DFT results

We ran r2SCAN on Rb₂Cd₂TeO₆ (C2/m, #12) and found that its net magnetization is 0.00 μB/atom. When Zr₄CuO₂ (R3̄m, #166) is calculated with r2SCAN, the net magnetization is 0.00 μB/atom. When CsIO3 (R3m) is calculated with r2SCAN, the net magnetization is 0.00 μB/atom. We ran r2SCAN on CaCu5-type ThFe₅ and found that its net magnetization is 1.93 μB/atom. When CeCoGa (C2/m, #12) is calculated with r2SCAN, the net magnetization is 0.00 μB/atom. We ran r2SCAN on Hf3NbFe8 (P3m1) and found that its net magnetization is 1.27 μB/atom. We ran r2SCAN on Nb₂Ru₅Si₃ (Cmc2₁, #36) and found that its net magnetization is 0.00 μB/atom. We ran r2SCAN on ordered Hg₀.₅Cd₀.₅ (R3̄m, #166) and found that its net magnetization is 0.00 μB/atom. We ran r2SCAN+rVV10 on V₂AlN (P6₃/mmc, #194) and found that its net magnetization is 0.00 μB/atom. When Sc₇InAl₂₄N₃₂ (Cmm2, #35) is calculated with r2SCANh, the net magnetization is 0.00 μB/atom. When CaMg₈Hg₃S₁₂ (P1, #1) is calculated with r2SCANh, the net magnetization is 0.00 μB/atom. When BaGe₇P₁₂ (R3̄, #148) is calculated with r2SCAN+rVV10, the net magnetization is 0.00 μB/atom. We ran r2SCAN on CaZnSnS₄ (Fdd2, #43) and found that its net magnetization is 0.00 μB/atom. We ran r2SCAN+rVV10 on MoSBr (F4̄3m, #216) and found that its net magnetization is 0.00 μB/atom. We ran r2SCAN on Sr₂₄Ca₇PdO₃₂ (R3m, #160) and found that its net magnetization is 0.00 μB/atom. We ran r2SCAN+rVV10 on CaGa₂I₆ (R3, #146) and found that its net magnetization is 0.00 μB/atom. We ran r2SCAN on Y₃Ga₃Al (C2/m, #12) (remark: the magnetic order is undecided) and found that its net magnetization is 0.18 μB/atom. We ran r2SCAN on NbNi₂Ir (Cmcm, #63) and found that its net magnetization is 0.00 μB/atom. When LiTi₅Te₁₀ (P1̄, #2) is calculated with r2SCAN+rVV10, the net magnetization is 0.00 μB/atom. When Sr2CrTaO6 (Fm-3m) is calculated with r2SCAN, the net magnetization is 0.00 μB/atom. We ran r2SCAN+rVV10 on BaLaAgTe₃ (Pnma, #62) and found that its net magnetization is 0.00 μB/atom. When Fe17Ti11O42 (P1) is calculated with r2SCAN+U, the net magnetization is 0.63 μB/atom. We ran B3LYP on NaCu₇P₈N₁₆ (I4̄, #82) and found that its net magnetization is 0.00 μB/atom. When CdIn₄Sb₄Se (R3m, #160) is calculated with HSE06, the net magnetization is 0.00 μB/atom. When BaPt₂In₅ (Immm, #71) is calculated with r2SCAN, the net magnetization is 0.00 μB/atom. We ran r2SCAN on Y₂Cd (P6₃/mmc, #194) and found that its net magnetization is 0.00 μB/atom. When CaLaZn₄ (Imm2, #44) is calculated with r2SCAN+rVV10, the net magnetization is 0.00 μB/atom. When CeNBr (P4/nmm, #129) is calculated with HSE06+D3, the net magnetization is 0.00 μB/atom. When ScCd2 (P6/mmm) is calculated with r2SCAN, the net magnetization is 0.15 μB/atom. When Pb₇Ni₈SiI₈O₄₈ (P1, #1) is calculated with HSE06 (remark: the magnetic order is undecided), the net magnetization is 0.03 μB/atom. We ran r2SCAN on Ag₈Al₈TeS₁₅ (C2, #5) and found that its net magnetization is 0.00 μB/atom. We ran r2SCAN+U on Ca₁₆Cr₁₅MoO₄₈ (P1̄, #2) (remark: the magnetic order is undecided) and found that its net magnetization is 0.05 μB/atom.